r²SCAN gives RaFeO₃ in P3̄m1, trigonal (element: Fe) a range of the isomer shifts of ⁵⁷Fe's sites of 0.59 mm/s and a quadrupole splitting of ⁵⁷Fe of 0.46 mm/s.
r²SCAN gives TiNbFe₄ in F4̄3m, cubic (element: Fe) a range of the isomer shifts of ⁵⁷Fe's sites of 0.00 mm/s and a quadrupole splitting of ⁵⁷Fe of 0.88 mm/s.
r²SCAN predicts that barium monoferrite in Ama2, orthorhombic (element: Fe) has a range of the isomer shifts of ⁵⁷Fe's sites of 0.00 mm/s and a quadrupole splitting of ⁵⁷Fe of 0.42 mm/s.